Computed values

crystal; symmetry; case; theory; dNN(Au–Se) at q = +1 [Å]; dNN(Au–Zn) at q = 0 [Å]; dNN(Au–Zn) at q = -1 [Å]
ordered Mg0.125Zn0.875Se; #216; gold interstitial, ordered phase of the alloy; DD-RSH-CAM; 2.41; 2.53; 2.46